1. PdAgF4, (100) film, about 11 Å thick ({110} on the underlying tetragonal axes), with Br for the outermost F: PBEsol+DMFT maximum long-time d-shell magnetic moment in the paramagnetic phase 1.591 μB, instantaneous d-shell moment (maximum over sites) 1.723 μB
2. Al7As2P5 (space group R3m), neutral arsenic-site vacancy (site 1 of 2), supercell size: 56 atoms: DFT-HSE06 calculated highest occupied to lowest unoccupied eigenvalue gap 0.000 eV
3. BrHHfSe (space group R3m): BEEF-vdW reciprocal of the direction-averaged inverse hole effective mass 0.733 m_0
4. Cl2H2MnO(100) surface (space group Pnma), 4.4 Å thin film: PBEsol+SOC electron affinity (EA) 3.6 eV
5. stannite-type copper zinc tin sulfide, tin-site rhenium, 1/5 substitution: HSE12s calculated largest eigenvalue gap in the neighborhood of the Fermi level 1.240 eV, calculated highest occupied to lowest unoccupied eigenvalue gap 1.240 eV, M_tot per cell 1 μB, largest on-site spin moment 0.585 μB
6. Ba2VO4 (space group I4/mmm): DFT-r2SCAN average volume per atom 15 Å3/atom
7. CaPd2Au4 (space group I4/mmm): DFT-PBEsol density of states N(E) averaged over approximately EF ± 0.4 eV 0.385 states/eV per atom, modulus of rigidity (Hill average) 40.56 GPa, VRH-averaged elastic modulus E 110.7 GPa, elastic stiffness c11 179.9 GPa, elastic stiffness c12 132.9 GPa, elastic stiffness c13 94.48 GPa
8. IrO4Ta(100) surface (space group C2/m), 5.9 Å thin film: DFT-HSE06 calculated electronic band gap 2.8 eV
9. Ag4Al2CdTe8Zn (space group C2): r2SCAN+D4 E_form -0.3 eV atom⁻¹
10. AsRhSc(001) surface (space group Pnma), 3.7 Å thin film: SG4 calculated electronic band gap 0.0 eV
11. ZnBi2MnO6 (space group R3), Al substituting for Zn, 1 in 4: DFT-r2SCAN M_tot per cell 13 μB, largest on-site spin moment 3.393 μB
12. Ag3AuLa3(100) surface (space group Imm2), 7.4 Å thin film: optPBE-vdW WF 3.3 eV
13. La2Au6Al (space group P-3m1): rMS-RPBEl density of states N(E) averaged over approximately EF ± 0.4 eV 0.445 states/eV per atom
14. BeCd2SeTe2 (space group Imm2): DFT-HSE06 calculated electronic band gap 1.7 eV
15. CdAs2 (space group P21/c), (001) surface, 4.1 Å film: HSEsol calculated electronic band gap 1.0 eV; vs experiment: bulk CdAs2 (I4122): band gap 1.0 eV (approximate value, crystalline)
16. CsBiSTe (space group R3m), (11-20) surface, 8.7 Å film: DFT-HSE06 electron affinity (EA) 2.1 eV
17. CaCu2O3 (space group Pmmn), oxygen-site germanium (3-fold site), 1/24 substitution: r2SCAN+SOC density of states N(E) averaged over approximately EF ± 0.4 eV 0.262 states/eV per atom
18. MoNbTaW(110) surface (space group F-43m), 4.5 Å thin film: DFT-r2SCAN mean distance to the closest neighbouring atom 2.657 Å, slab thickness between the outermost nuclei 2.222 Å, separation of the closest pair of atoms 2.649 Å
19. BBa2Ge2Ir2(010) surface (space group C2/m), 6.4 Å thin film: DFT-r2SCAN calculated electronic band gap 0.0 eV
20. AcHO2(100) surface (space group P2_1/m), 17.3 Å thin film: DFT-HSE06 slab thickness between the outermost nuclei 17.16 Å, separation of the closest pair of atoms 0.959 Å
21. Al4As3GaSb2 (space group I-4m2): r2SCAN-L electron band mass 0.14 m_0
22. W (wolfram): DFT (LDA) density of states N(E) averaged over approximately EF ± 0.4 eV 0.491 states/eV per atom
23. GeSbV6 (space group Pm-3): PBEsol+DMFT maximum long-time d-shell magnetic moment in the paramagnetic phase 0.240 μB, instantaneous d-shell moment (maximum over sites) 1.899 μB
24. MgP2 (space group Cmce), phosphorus-site lead (3-fold site), 1/48 substitution: RS-DDH calculated largest eigenvalue gap in the neighborhood of the Fermi level 0.482 eV, calculated highest occupied to lowest unoccupied eigenvalue gap 0.482 eV, M_tot per cell 1 μB, largest on-site spin moment 0.175 μB
25. Tl2O (space group R-3m): LDA (VWN) calculated electronic band gap 0.4 eV
26. Ag4Cu (space group C2/c), (001) surface, 9.2 Å film: DFT-r2SCAN WF 4.5 eV
27. CaO2Zn(001) surface (space group Pnma), 5.3 Å thin film: DFT-PBEsol ionisation energy 5.8 eV
28. VMoO5 (vanadyl molybdate) (space group P4/n), molybdenum-site lanthanum, 1/4 substitution: DFT-HSE06 (remark: doubtful) substitution energy E_sub -0.5 eV
29. BaGe2In4 (space group P4_2/mnm), germanium-site arsenic, 1/8 substitution: DFT-HSE06 (remark: doubtful) substitution energy E_sub -0.4 eV
30. eta-AuSn4 (space group Ccce): SOGGA density of states N(E) averaged over approximately EF ± 0.2 eV 0.439 states/eV per atom
31. IO2PbSb (space group Cmcm): MS0 electron band mass 0.36 m_0
32. N2ScZr (space group R-3m), nitrogen-site oxygen, 1/14 substitution: DFT-r2SCAN substitution energy E_sub -1.9 eV